{"formula": "RbCl2F", "sg": "No. 123", "case": "+1% uniaxial strain along [100]", "xc": "SCAN", "mean atomic volume [Å^3/atom]": 26.7}